Computed values

We ran DFT (r2SCAN) on Na3MgHP2O8 (P-1) and found that its mass per unit volume is 2.92 g/cm3, its energy above the convex hull of competing phases is -20 meV atom⁻¹ and its crystal binding energy relative to isolated atoms is 4.88 eV/atom. We ran DFT (r2SCAN) on nickel(II) chromite (Imma) and found that its mass per unit volume is 5.29 g/cm3 and its crystal binding energy relative to isolated atoms is 5.33 eV/atom. In the lab, NiCr2O4 (spinel, Fd-3m) shows a density of 5.27 g/cm³. When KPdCrF6 (P4/nmm) is calculated with r²SCAN+U, the mass per unit volume is 3.83 g/cm3 and the energy above the convex hull of competing phases is 36 meV atom⁻¹. We ran DFT (r2SCAN) on Cs3Au3Sb2 (R-3m) and found that its mass per unit volume is 6.77 g/cm3 and its energy above the convex hull of competing phases is -42 meV atom⁻¹. When OsSb2Te (P-1) is calculated with r²SCAN+rVV10, the mass per unit volume is 9.20 g/cm3, the energy above the convex hull of competing phases is -27 meV atom⁻¹ and the crystal binding energy relative to isolated atoms is 4.30 eV/atom. We ran DFT (PBE) on calcium selenite (Pnma) and found that its mass per unit volume is 3.70 g/cm3, its energy above the convex hull of competing phases is 12 meV atom⁻¹ and its crystal binding energy relative to isolated atoms is 4.65 eV/atom. We ran DFT (PBE) on TmCr(BO3)2 (R-3) and found that its mass per unit volume is 5.52 g/cm3 and its energy above the convex hull of competing phases is 15 meV atom⁻¹. We ran r²SCAN+rVV10 on LiMnSbTe3 (Cm) and found that its mass per unit volume is 5.80 g/cm3, its energy above the convex hull of competing phases is 31 meV atom⁻¹ and its crystal binding energy relative to isolated atoms is 3.07 eV/atom.